{"compound": "Ni5O6", "space_group": "C2/m", "method": "spin-polarised G₀W₀@HSE06 (with PBE+U's spin-orbit coupling added)", "exchange splitting of the conduction band minimum from G0W0 on top of HSE06 including spin-orbit coupling [eV]": 0.20, "HSE06+G0W0 band gap with spin-orbit coupling [eV]": 1.82, "energy of the lowest unoccupied d state above the CBM (G0W0 on HSE06, with SOC) [eV]": 0.00}
{"compound": "delafossite AgCrO2", "space_group": "R-3m", "method": "spin-polarised G₀W₀@HSE06 (with PBE+U's spin-orbit coupling added)", "exchange splitting of the conduction band minimum from G0W0 on top of HSE06 including spin-orbit coupling [eV]": 0.00, "HSE06+G0W0 band gap with spin-orbit coupling [eV]": 3.43, "energy of the lowest unoccupied d state above the CBM (G0W0 on HSE06, with SOC) [eV]": 0.24}
{"compound": "CoF2", "space_group": "Pa-3", "method": "spin-polarised G₀W₀@HSE06 (with PBE+U's spin-orbit coupling added)", "exchange splitting of the conduction band minimum from G0W0 on top of HSE06 including spin-orbit coupling [eV]": 0.00, "HSE06+G0W0 band gap with spin-orbit coupling [eV]": 7.32, "energy of the lowest unoccupied d state above the CBM (G0W0 on HSE06, with SOC) [eV]": 0.00}
{"compound": "γ-LiFeO2", "method": "spin-polarised G₀W₀@HSE06 (with PBE+U's spin-orbit coupling added)", "exchange splitting of the conduction band minimum from G0W0 on top of HSE06 including spin-orbit coupling [eV]": 0.00, "HSE06+G0W0 band gap with spin-orbit coupling [eV]": 4.23, "energy of the lowest unoccupied d state above the CBM (G0W0 on HSE06, with SOC) [eV]": 0.00}
{"compound": "cotunnite-type MnF2", "space_group": "Pnma", "method": "spin-polarised G₀W₀@HSE06 (with PBE+U's spin-orbit coupling added)", "exchange splitting of the conduction band minimum from G0W0 on top of HSE06 including spin-orbit coupling [eV]": 0.00, "HSE06+G0W0 band gap with spin-orbit coupling [eV]": 7.64, "energy of the lowest unoccupied d state above the CBM (G0W0 on HSE06, with SOC) [eV]": 2.26}
{"compound": "NiIBr", "space_group": "P63mc", "method": "spin-polarised G₀W₀@HSE06 (with PBE+U's spin-orbit coupling added)", "exchange splitting of the conduction band minimum from G0W0 on top of HSE06 including spin-orbit coupling [eV]": 0.00, "HSE06+G0W0 band gap with spin-orbit coupling [eV]": 2.94, "energy of the lowest unoccupied d state above the CBM (G0W0 on HSE06, with SOC) [eV]": 0.00}